baddeleyite-type HfO2, Ba_Hf–Ta_Hf, charge -1, atom: Ba with 7 O at 2.36 to 2.59 Å, part of the defect by r²SCAN → net Bader charge on Ba in the ground state 1.57 e